Simulation summary

Task: estimate the r²SCAN result for Ca2CuGe3 (space group Pmm2).
Answer: electrons per atom (filled shells, Cu 3d) 9.8, band centre from the Fermi level (filled shells, Cu 3d) -3.48 eV, electrons per atom (filled shells, Ge 4s) 1.5, band centre from the Fermi level (filled shells, Ge 4s) -8.99 eV, electrons per atom (filled shells, Ge 4p) 3.4 and band centre from the Fermi level (filled shells, Ge 4p) -2.97 eV

Q: What does r²SCAN give for Y2NiPt (space group P21/m)?
A: The interband ε2 (3 eV) is 12 and the interband ε2 (5 eV) is 6.7.

Task: estimate the r²SCAN result for LaPt3Ga4 (space group P4/mmm).
Answer: plasma frequency 5.69 eV, rms Fermi velocity 6.93 ×10⁵ m/s, resistivity times mean free path 11.0 ×10⁻¹⁶ Ω m², lowest plasma frequency 4.16 eV, highest plasma frequency 6.32 eV and resistivity times mean free path along best axis 9.06 ×10⁻¹⁶ Ω m²

Q: What does r²SCAN give for Ta14WSn (space group Cmmm)?
A: The resistivity times mean free path along worst axis is 13.9 ×10⁻¹⁶ Ω m².